With r2SCAN, we obtain for amorphous zirconium-iridium-nitrogen (50 at.% Zr, 10 at.% Ir and 40 at.% N) (remark: a learned potential made the glass; this method failed its lab check) a total thermal conductivity at 600 K of 4.54 W/(m·K).
With r2SCAN+rVV10, we obtain for amorphous Si53B47 oxynitride with 46% N (remark: a learned potential made the glass) an average BEC of B of 2.11 e, an average BEC of N of -2.02 e, an average BEC of O of -1.74 e and an average BEC of Si of 3.22 e.
With r2SCAN+rVV10, we obtain for amorphous Hf89Si6Ta5 oxide (remark: a learned potential made the glass; this method failed its lab check; its conductivities tend to be low) a κAF(300 K) of 0.808 W/(m·K) and a thermal diffusivity at room temperature of 0.322 mm²/s.
With HSE06, we obtain for Ti_i in amorphous hafnium-oxygen (33.3 at.% Hf and 66.7 at.% O) (remark: this method failed its lab check; a learned potential made the glass) a σ of ε(+4/+3) − E_VBM over sites of 0.30 eV, a σ of ε(+3/+2) − E_VBM over sites of 0.22 eV, a σ of ε(+2/+1) − E_VBM over sites of 0.33 eV, a σ of ε(+1/0) − E_VBM over sites of 0.29 eV and a σ of ε(+2/0) − E_VBM over sites of 0.21 eV.
With r2SCAN+rVV10, we obtain for amorphous Ge37As26Ga6S31 (remark: a learned potential made the glass; its conductivities tend to be high) a minimum thermal conductivity κ_min at room temperature from the Cahill model of 0.50 W/(m·K), a high-temperature limit of the Cahill-Pohl minimum thermal conductivity of 0.52 W/(m·K), a speed of sound (longitudinal) of 3.59 km s⁻¹ and a transverse acoustic velocity of 2.05 km s⁻¹.
Calculations on a-Sn0.5Ge0.28W0.17Al0.05Ox with r2SCAN+rVV10 (remark: a learned potential made the glass; this method failed its lab check; its conductivities tend to be low) yield a κAF(300 K) of 0.623 W/(m·K) and a thermal diffusivity at room temperature of 0.279 mm²/s.
Calculations on a-BNH (atomic ratio B:N:H = 74:8:18, 2.446 g/cm3) with r2SCAN+rVV10 (remark: a learned potential made the glass; the glass is under strong stress) yield a harmonic phonon specific heat at 500 K of 1.73 kJ/(kg K) and a harmonic phonon specific heat at 600 K of 1.92 kJ/(kg K).
With r2SCAN+rVV10, we obtain for a-B–C–N (45 at.% B, 40 at.% C and 15 at.% N, 2.790 g/cm3) (remark: a learned potential made the glass) a Young's modulus (Y) of 414.464 GPa, an average atomic coordination of 3.776, an average bond length of 1.568 Å, a formation energy of 0.025 eV atom⁻¹ and a pressure P of 8.976 GPa.